Simulation summary

At the N12 level, a neutral Zn-on-Sn antisite in ZnGa2SnN4 (I-4) (40-atom cell) (remark: doubtful: the moment doesn't fit the electron count, so bands are partly filled on this k-mesh) shows a net spin moment of the cell of 1.187 μB and a largest spin moment on one atom of 0.139 μB.